At the PBEsol level, IrRbS$_{2}$ (R3m) shows a highest zone-centre vibration of the computed cell of 373.0 cm⁻¹. At the LDA level, Cd$_{3}$PbSe$_{2}$Te$_{2}$ (Cm) shows a volume of 25 Å³/atom. At the HSE06 level, Al$_{2}$Hg$_{2}$MgBa (P$\bar{3}$m1) (constrained to the BaMgAu$_{2}$Al$_{2}$ lattice) (remark: without LO-TO splitting) shows a top optical phonon of 284 cm-1. At the r2SCAN level, Cs$_{3}$TeO$_{3}$F$_{3}$ (R3) shows an energy of formation of -2.1 eV/atom.